First-principles data

With r²SCAN, we obtain for crystalline Ti3Pt deposited on a-Al2O3, interfacial oxygen 2 nm⁻² (remark: a learned potential made the glass; this method failed its lab check) an eWF of 3.806 eV.

Calculations on largely disordered Zn3La deposited on a-ZrO2 with r²SCAN (remark: a learned potential made the glass; this method failed its lab check) yield an eWF of 3.661 eV.